We ran ωB97X-D3(BJ) on gaseous VPhCl3⁻ (triplet, anion of: trichloro(phenyl)vanadium) and found that its net atomic charge of vanadium in the Hirshfeld scheme is 0.27 e, its Hirshfeld fragment charge, C6H5 is -0.34 e, its Hirshfeld charge per Cl atom is -0.31 e, its spin population (Hirshfeld) of the vanadium atom is 1.84, its Ph Hirshfeld spin population is 0.02 and its Hirshfeld spin population on each Cl atom is 0.05.